Computed values

Within r²SCAN on HSE06 geometries, substitutional Pd in diamond cubic silicon (space group Fd-3m) (charge +1, spin 1/2, about C3v symmetry, nucleus: Si with 4 Si at 2.35 to 2.36 Å, 3.76 Å from the atom with the most spin, mean of 3 alike) is found to have a N↑ − N↓ in the atom's Voronoi cell of 0.032 electrons.